DFT results

Si(100)-(2×1) with one OH and one H coadsorbed on each dimer in a non-alternating arrangement along the row, surface Si atom (bonded to H and 2 Si, and to C of the adsorbate; 1.4 Å below the adsorbate-free surface's top heavy atom) beside reacted CO2 (inserted into a surface Si-Si bond), surface coverage 0.85 nm⁻² | HSE06 ΔSCF on r2SCAN+rVV10 geometries (remark: other products may be lower) | core-level Si 2p3/2 binding energy (from the vacuum level of the adsorbate-free surface, calibrated to one measured line): 104.33 eV | core-level Si 2p3/2 binding-energy shift (relative to the substrate's own line): 0.64 eV
a-SiO2 functionalized with OH at 4.1 groups/nm², Si atom (in C4H11O3Si; bonded to 3 O, and to O of the surface) of the adsorbed product of the step O-Si(OEt)3* + H2O → O-Si(OH)(OEt)2* + EtOH (earlier: Si(OEt)4 binds at O-H and loses OEt as EtOH), surface coverage 0.69 nm⁻² | HSE06 ΔSCF on r2SCAN+rVV10 geometries (remark: its lab check passed, but had no case like this; one small patch, and a learned potential made the glass; the surface is metastable, as it has a lower form; the product may have lower forms) | core-level Si 2p3/2 binding energy (from the vacuum level of the adsorbate-free surface, calibrated to one measured line): 108.21 eV | core-level Si 2p3/2 binding-energy shift (relative to the substrate's own line): -0.70 eV